When a Ga atom (bonded to 4 O; 3.44 Å from the defect) at an O vacancy holding one H (charge +1; as H on metal; the missing O was bonded to 3 Ga; nearest metals Ga at 1.8 Å, Ga at 1.8 Å, Ga at 3.3 Å, Ga at 3.4 Å and Ga at 3.4 Å) in amorphous mixed oxide of indium, gallium and zinc in the atomic proportions 1:3:2 is calculated with LAK on r2SCAN geometries (remark: such values missed their lab check; a learned potential made the glass), the ⁷¹Ga quadrupole coupling C_Q (eQV_zz/h) is 23.4 MHz.

When B on Si's site next to N on O's site in Si2N2O (Cmc21) (charge +1, spin 1/2, about C1 symmetry, nucleus: N with 1 N at 1.53 Å and 1 Si at 1.75 Å, part of the defect and with the most spin) is calculated with r2SCAN on HSE06 geometries, the quadrupolar coupling constant CQ for nitrogen-14 is -6.25 MHz and the atomic spin population (Voronoi partitioning) is 0.834 electrons.

We ran r2SCAN+rVV10 on the β-Si₃N₄(101̄0) surface bearing 4.5 NH₂ and 4.5 NH per nm², with 0.8 HF per nm² adsorbed (1.32 nm² supercell) (remark: from a provisional projection) and found that its ICOHP(H-N), mean for added H bonded to 1 N is -8.79 eV and its mean ICOBI per H–N bond, added H with 1 N neighbours is 0.90.

We ran PW6B95-D3(BJ)//ωB97X-D3(BJ) on the exit-channel complex of the protolysis Ir(NH₂)F₅(g) + NH₃(g) → Ir(NH₂)₂F₄(g) + HF(g) (2S + 1 = 4) (remark: not checked against measurements; strong spin-orbit coupling is left out) and found that its enthalpy at 298 K with respect to the infinitely separated reactants is -114.0 kJ/mol.

We ran B3LYP-D4/C-PCM on TS2 of H₂O₂-mediated oxidation of the Si-Ge bond in the SiF₃-Ge(SiH₃)₃ cluster (SiGe model) in aqueous solution (3 further explicit waters, etchant at 1 mol/L, multistep oxidation; at this point: Ge-O forms, Si-Ge breaks, O-O breaks and H transfer) and found that its distance between the central Si and the leaving Ge is 2.507 Å and its abs(ν_imag) is 319 cm-1.

We ran PBEsol ΔSCF on r2SCAN+rVV10 geometries on an O atom (bonded to H and C, and to 2 Mo of the surface) of intact adsorbed tBuOH on bare Mo(110) (coverage 0.89 per nm²) (remark: its lab check passed, but had no case like this) and found that its EB(O 1s) (EF = 0, calibrated to one experimental line) is 533.44 eV.

We ran ωB97M-V/C-PCM//B3LYP-D4 on aqueous H₂O₂ oxidation of Si–H in Si(SiH₃)₂(OH)-H with F⁻ present, a cluster model of Si (3 extra explicit H2O, preassociated etchant at 1 mol/L, multistep oxidation) (remark: this method missed its lab check) and found that its free energy of activation ΔG_act (25 °C, max. rise from reactants or any prior minimum) is 90.2 kJ/mol and its per-bond log10 TST rate (rate in s⁻¹) for 1 M preassociated etchant at T = 25 °C is -3.0.

We ran ωB97X-D3(BJ) on the reactant complex of the gas-phase abstraction W((CH3)3CN)2(N(CH3)2)2 + OH → W(CH3C(CH2)(CH3)N)((CH3)3CN)(N(CH3)2)2 + H2O (2S+1 = 2) and found that its S − ΣS(free reactants) at 298 K, 1 bar is -146.6 J/(mol K), its W–O bond length (additional bond between the reactants) is 1.99 Å, its Mayer bond order of the additional W–O bond between the two reactants is 0.97, its total Hirshfeld charge of the reactant 1 fragment is 0.23 e and its net spin population (α − β) on the first reactant moiety is 0.98.